| Crystal | Space group | Case | Theory | Surface energy [J/m^2] |
|---|---|---|---|---|
| KLiAgSbS4 | P-421m | (101) surface | r2SCAN+rVV10 | 0.4 |
| CoIr2 | Immm | (1 1 0)-oriented surface | r²SCAN | 2.3 |